{"compound": "Ir(111)-(2×2) with 0.25 ML of O in fcc sites", "system": "surface Ir atom (bonded to 9 Ir, and to N of the adsorbate; 1.2 Å below the adsorbate-free surface's top heavy atom) beside reacted pyridine (split into C5H4N (on Ir and O) and H (on Ir)), 0.98 nm⁻² coverage", "method": "RPBE ΔSCF on r²SCAN+rVV10 geometries", "remark": "its lab check passed, but had no case like this; other products may be lower", "BE(Ir 4f7/2) relative to the Fermi edge with single-line experimental calibration [eV]": 60.59, "Ir 4f7/2 BE shift from the substrate signal [eV]": -0.22}